Calculated properties

Within DFT (PBEsol), Fe₂PtPd₃Ni₂ (space group Amm2) (uniaxial [010] strain of +2.4%) is found to have a volume of 13.1 Å³/atom.
NiP₂F₁₂ (space group I4̄2d) was studied in PBE+U, where its largest spin moment on one atom equals 1.880 μB.
Within DFT (PBE), RbTlBi₂O₄ (space group C2) (uniaxially strained by +2% along [100], zero transverse strain) is found to have a mean distance to the nearest neighbour of 2.277 Å and a shortest distance from O to its first shell of neighbours of 2.114 Å.
Within HSEsol, rutile TiO₂ (space group P4₂/mnm) is found to have a theoretical band gap of 3.28 eV. In the lab, it shows a band gap of 3.0 eV (rutile, direct).
Ge7SeTe6 (space group R3) (-2.4% biaxial strain in the (0001) plane) was studied in PET-MAD-S 1.6 (machine-learned potential), where its energy relative to the unstrained cell equals 6.463 meV/atom and its mean in-plane stress, positive in tension equals -1.526 GPa.
Within Tersoff (force field), Ge3Si7 (space group R3m) (+1.5% biaxial strain in the (0001) plane) is found to have a volume of 21.2 Å³/atom.
Within PET-OMat-S (machine-learned potential), Sn3Si3CGe5 (space group P3m1) is found to have a shear modulus (Hill average) of 37.52 GPa, a Young's modulus (Hill average) of 93.42 GPa, an elastic constant C11 of 110.2 GPa, an elastic constant C12 of 35.11 GPa, an elastic constant C13 of 31.33 GPa and an elastic constant C33 of 134.9 GPa.
MgZnGeO₄ (space group I2₁2₁2₁) (uniaxial [010] strain of +2.4%) was studied in DFT (PBE), where its lattice constant a equals 6.733 Å, its lattice constant b equals 7.310 Å, its lattice constant c equals 7.188 Å, its density equals 4.249 g/cm³, its mean distance to the nearest neighbour equals 1.842 Å and its shortest distance from Mg to its first shell of neighbours equals 1.983 Å.
ordered AlP₀.₇₅As₀.₂₅ (space group R3m) was studied in r2SCAN+D4, where its theoretical smallest direct gap equals 2.571 eV.
MoAl2 (space group I4/mmm) was studied in rVV10, where its density of states within about 0.2 eV of the Fermi level equals 0.944 states/eV per atom and its mean Fermi velocity equals 3.089 10⁵ m/s.
Within r2SCAN meta-GGA, TaTi₃Si₄ (space group Pmmm) ((001)-plane biaxial strain: +1.5%) is found to have a volume of 15.0 Å³/atom.
SnO2 (space group P6222) (on the lattice of TiO2) was studied in r2SCAN meta-GGA, where its lowest optical phonon at the zone centre (negative if imaginary) equals -163.3 cm⁻¹ and its mean electronic relative permittivity equals 2.872. In the lab, unstrained SnO2 (rutile, P42/mnm) shows an electronic permittivity of 4 (directional average).